Calculated properties

When the ligand transfer F* + BCl3 → Cl* + BFCl2, which hands Cl to the added Hf atom (originally bonded to 6 F) on HfF4(100) carrying one additional HfF4 formula unit (simulation cell with a 1.52 nm² cross-section parallel to the surface) is calculated with r2SCAN+rVV10 (remark: this method missed its lab check on barriers; a higher saddle may lie on the way; a more strongly bound state lies off this path), the highest overall barrier between any state and a later state, with the desorption step counted is 0.61 eV.